Computed values

HSE gives Ru2HfSi in No. 123 (remark: doubtful: it includes the strain energy of another functional's geometry) a mixing enthalpy with respect to Pm-3m RuSi and Pm-3m RuHf of -27.46 meV/atom.